Simulation summary

1. TlKTeO₃ [#147]: HSE06 hybrid DFT theoretical band gap 3.44 eV
2. NbSr₃NaO₆ [#167]: r2SCAN meta-GGA hole mass (in the ab plane) 4.3 m_e, hole mass (along c) 3.4 m_e
3. SnZnMgF₆ [#149]: r2SCAN meta-GGA nearest neighbours (Mg–F) 1.99 Å, nearest neighbours (Zn–F) 2.03 Å, nearest neighbours (Sn–F) 2.42 Å
4. Sc₂OSe₂ [#72]: r2SCAN meta-GGA nearest neighbours (Sc–O) 2.13 Å, nearest neighbours (Sc–Se) 2.65 Å
5. GaIn₅Br₆ [#12]: r2SCAN+rVV10 volume 32.1 Å³/atom
6. Ga₁₆Sr₈S₃₁ [#1]: r2SCAN with spin–orbit coupling valence spin splitting 1 meV, conduction spin splitting 0.00 meV
7. InHg₄Br [#2]: r2SCAN meta-GGA theoretical band gap 0.00 eV
8. Rb3WCl2F6 [P-3m1]: r2SCAN+U mean Bader basin volume (Rb) 28.2 Å³, mean Bader basin volume (W) 9.5 Å³, mean Bader basin volume (Cl) 36.7 Å³, mean Bader basin volume (F) 16.4 Å³
9. CeLi₂KCl₆ [#146]: HSE06 hybrid DFT theoretical least direct gap 4.85 eV
10. WNa₂F₆ [#136]: r2SCAN+U other spins edge below the valence band top 3.73 eV, other spins edge above the conduction band bottom 0.97 eV
11. Ga₂MgBr₂Cl₆ [#147]: r2SCAN+rVV10 electron mass (in the ab plane) 0.63 m_e, electron mass (along c) 0.94 m_e
12. Y3Fe4GaO12 [I-42d]: r2SCAN+U volume 11.8 Å³/atom